[r2SCAN+rVV10] Cl5DyNa2 (P2_1/c): mass density = 3.03 g/cc, energy relative to competing phases = 36 meV atom⁻¹
[DFT (r2SCAN)] BST50 (BaSrTi2O6) (Fm-3m): mass density = 5.60 g/cc, energy relative to competing phases = 12 meV atom⁻¹, cohesive energy Ec = 6.44 eV per atom
[r2SCAN+D4] BrPTh (Pmmn): mass density = 5.91 g/cc, energy relative to competing phases = 158 meV atom⁻¹
[r2SCAN+rVV10] demicheleite-(I) (BiSI) (Pnma): mass density = 6.60 g/cc, energy relative to competing phases = -21 meV atom⁻¹, cohesive energy Ec = 2.86 eV per atom; vs measured: density 6.75 g/cm³ (paraelectric phase I, X-ray density)
[DFT (r2SCAN)] L12 Pd3Ti: mass density = 10.33 g/cc, energy relative to competing phases = 9 meV atom⁻¹, cohesive energy Ec = 4.90 eV per atom, N(EF) = 0.30 per eV per atom
[r2SCAN+rVV10] Ca2OsIr (Fm-3m), no spin: mass density = 9.99 g/cc, cohesive energy Ec = 4.61 eV per atom, N(EF) = 1.303 per eV per atom
[DFT (r2SCAN)] K3VO4 (Pnma), no spin: mass density = 2.78 g/cc, cohesive energy Ec = 4.69 eV per atom
[r2SCAN+rVV10] CuHNi (P4/mmm): mass density = 8.60 g/cc, energy relative to competing phases = 6 meV atom⁻¹, cohesive energy Ec = 3.80 eV per atom, N(EF) = 0.22 per eV per atom
[DFT (PBE)] MgZn2-type Tc2Y: mass density = 8.51 g/cc, energy relative to competing phases = -129 meV atom⁻¹, cohesive energy Ec = 6.17 eV per atom, N(EF) = 1.23 per eV per atom
[DFT (PBE)] LuMg2 (P4/nmm): mass density = 4.96 g/cc, energy relative to competing phases = -2 meV atom⁻¹, cohesive energy Ec = 2.42 eV per atom, N(EF) = 0.68 per eV per atom
[DFT (r2SCAN)] BaPbHf2O6 (Amm2): mass density = 9.17 g/cc, cohesive energy Ec = 6.68 eV per atom
[DFT (r2SCAN)] Mn2Si2Th (I4/mmm): mass density = 7.49 g/cc, energy relative to competing phases = -105 meV atom⁻¹, cohesive energy Ec = 4.98 eV per atom, N(EF) = 0.36 per eV per atom
[DFT (r2SCAN)] AlO12Rh2V3 (C2/m): mass density = 4.61 g/cc, cohesive energy Ec = 5.66 eV per atom
[r2SCAN+rVV10] AlInS3 (Cmc2_1): mass density = 3.55 g/cc, energy relative to competing phases = 3 meV atom⁻¹, cohesive energy Ec = 4.14 eV per atom
[DFT (r2SCAN)] Al3C3Mg (P6_3/mmc): mass density = 2.92 g/cc, energy relative to competing phases = 135 meV atom⁻¹, cohesive energy Ec = 5.10 eV per atom, N(EF) = 0.28 per eV per atom
[r2SCAN+rVV10] Br6SnTh (P-31c): mass density = 4.91 g/cc, energy relative to competing phases = 57 meV atom⁻¹, cohesive energy Ec = 3.83 eV per atom
[rev-vdW-DF2] yttrium oxybromide (YOBr) (Pmmn): mass density = 4.33 g/cc
[r2SCAN+rVV10] Ba3CuNi (P-6m2): mass density = 4.59 g/cc, cohesive energy Ec = 3.11 eV per atom
[DFT (r2SCAN)] Na4O10Sb2Zn3 (Cm): mass density = 5.06 g/cc, energy relative to competing phases = 56 meV atom⁻¹, cohesive energy Ec = 3.93 eV per atom
[DFT (r2SCAN)] BLiO4Si (Pc): mass density = 2.77 g/cc, cohesive energy Ec = 6.17 eV per atom
[optB86b-vdW] GaAlPS (P-3m1): mass density = 3.12 g/cc, energy relative to competing phases = 40 meV atom⁻¹
[DFT (r2SCAN)] Cs2GaF5 (P4/mmm): mass density = 4.15 g/cc, energy relative to competing phases = -22 meV atom⁻¹, cohesive energy Ec = 4.13 eV per atom
[r2SCAN+rVV10] LuI2 (P-3m1): mass density = 7.02 g/cc, energy relative to competing phases = 138 meV atom⁻¹, cohesive energy Ec = 3.73 eV per atom, N(EF) = 0.52 per eV per atom
[DFT (PBE)] CeHf2W6 (P-3m1), without spin polarization: mass density = 15.50 g/cc, cohesive energy Ec = 7.51 eV per atom, N(EF) = 0.81 per eV per atom